IrNiCu2 (space group Pmm2)
functional: PBEsol
compression modulus: 224 GPa